First-principles data

Compound  Space group  Functional  Remark  Result
Cd4S2SeTe  P-4m2  r2SCAN  doubtful  orientationally averaged effective hole mass (harmonic average) 0.285 m₀
InAl5As3P3  P3m1  r2SCAN  -  orientationally averaged effective hole mass (harmonic average) 0.320 m₀; isotropic shear modulus μ (Hill approximation) 44.59 GPa; Young's modulus (Voigt–Reuss–Hill average) 112.7 GPa; stiffness matrix element C11 146.9 GPa; stiffness matrix element C12 49.27 GPa